{"formula": "AuCrGeSe3", "sg": "Cmcm", "xc": "r²SCAN", "EFG Vzz (Au) [×10²¹ V/m²]": -35.8, "EFG asymmetry (Au)": 0.12, "Au quadrupolar coupling constant CQ (absolute value) [MHz]": 473, "highest pure quadrupole resonance frequency of gold [MHz]": 237}
{"formula": "Zr4CuAu", "sg": "P4/mmm", "case": "197Au Mössbauer spectroscopy", "xc": "r²SCAN", "Mössbauer quadrupole splitting of gold [mm/s]": -1.95, "EFG Vzz (Au) [×10²¹ V/m²]": -18.4, "EFG asymmetry (Au)": 0.00}
{"formula": "I41md NbP(001) on I4/m Hf5Te4(110)", "xc": "r2SCAN+rVV10", "remark": "the work of separation and contact potential missed their lab checks", "interface separation energy [J/m2]": 1.14, "work function difference (NbP minus Hf5Te4) [eV]": 1.10}
{"formula": "ErAs on ZnO(0001)", "xc": "r²SCAN", "specific interfacial energy [J/m2]": -1.62}